Calculated properties

Compound	Symmetry	Case	Theory	Remark	Result
MgPdGa	I4mm	(100) surface, 4.9 Å film	rMS-RPBEl	doubtful: it includes the strain energy of another functional's geometry	surface energy 1.36 J m-2
TaMo2Si6	C2/m	-	MACE-MPA-0 (machine-learned potential)	without LO-TO splitting	highest Γ-point phonon frequency 385 cm^-1
AuNi4S8	F-43m	Fe_Au, 1/4 substitution	HISS	-	DOS within ~0.4 eV of EF 0.281 states/eV per atom
LaYS3	P21/m	-	DFT (PBEsol)	-	theoretical largest energy gap near the Fermi level 0.704 eV; theoretical highest occupied to lowest unoccupied eigenvalue gap 0.704 eV